Q: What does PBE0@PBE give for O<sub>i</sub><sup>×</sup> in matlockite-type bismuthyl bromide (24-atom cell)?
A: The calculated largest gap near E<sub>F</sub> is 3.828 eV and the calculated E<sub>LUMO</sub> − E<sub>HOMO</sub> is 3.828 eV.
In experiments on undoped BiOBr (matlockite (PbFCl type), P4/nmm), the band gap is 2.8 eV (approximate).

Task: estimate the HSE06 result for v<sub>Si</sub><sup>×</sup> (site 3 of 5) in SnSi<sub>5</sub>C<sub>6</sub> in P3m1, trigonal (48-atom cell) (remark: doubtful).
Answer: calculated largest gap near E<sub>F</sub> 0.760 eV

Task: estimate the WC result for v<sub>K</sub><sup>×</sup> in K<sub>2</sub>SbNbO<sub>6</sub> in Pmm2, orthorhombic (40-atom cell).
Answer: calculated largest gap near E<sub>F</sub> 0.530 eV and calculated E<sub>LUMO</sub> − E<sub>HOMO</sub> 0.000 eV

Q: What does PBE give for rokühnite (H<sub>4</sub>FeO<sub>2</sub>Cl<sub>2</sub>) (remark: doubtful)?
A: The calculated largest gap near E<sub>F</sub> is 0.808 eV and the calculated E<sub>LUMO</sub> − E<sub>HOMO</sub> is 0.169 eV.

Q: What does HSE06@PBE give for Mg<sub>2</sub>Zn<sub>2</sub>S<sub>3</sub>Se in P3m1, trigonal?
A: The calculated largest gap near E<sub>F</sub> is 3.041 eV and the calculated E<sub>LUMO</sub> − E<sub>HOMO</sub> is 3.041 eV.

Q: What does HSE06 give for v<sub>In</sub><sup>×</sup> in In<sub>2</sub>PAs in P-4m2, tetragonal (32-atom cell) (remark: doubtful: the step to a band edge, which was taken from another method's bands, may not hold here)?
A: The calculated largest gap near E<sub>F</sub> is 0.424 eV and the calculated E<sub>LUMO</sub> − E<sub>HOMO</sub> is 0.000 eV.

Q: What does HSE06 give for Ga substituting for Sn in ZrSnS4 in P3m1 (1 in 4)?
A: The calculated largest gap near E<sub>F</sub> is 1.416 eV and the calculated E<sub>LUMO</sub> − E<sub>HOMO</sub> is 0.000 eV.

Task: estimate the HSE06@PBE result for In4Se3S in P3m1.
Answer: calculated largest gap near E<sub>F</sub> 0.975 eV and calculated E<sub>LUMO</sub> − E<sub>HOMO</sub> 0.975 eV

Q: What does HSE06 give for v<sub>Hf</sub><sup>×</sup> in a sheet of HfS<sub>2</sub> (hafnium disulphide) (36-atom cell)?
A: The calculated largest gap near E<sub>F</sub> is 1.058 eV and the highest spin magnetic moment among all atomic sites is 0.363 μB.

Task: estimate the rSCAN result for KSnP in P6<sub>3</sub>mc, hexagonal.
Answer: calculated largest gap near E<sub>F</sub> 1.171 eV and calculated E<sub>LUMO</sub> − E<sub>HOMO</sub> 1.171 eV

Q: What does HSE06@PBE give for v<sub>S</sub><sup>×</sup> (next to 1 Li) in Na<sub>6</sub>LiAgS<sub>4</sub> in P-1, triclinic (24-atom cell)?
A: The calculated largest gap near E<sub>F</sub> is 1.882 eV and the calculated E<sub>LUMO</sub> − E<sub>HOMO</sub> is 0.963 eV.

Q: What does PBE give for ScGaAl2O6 in R3?
A: The calculated largest gap near E<sub>F</sub> is 4.792 eV and the calculated E<sub>LUMO</sub> − E<sub>HOMO</sub> is 4.792 eV.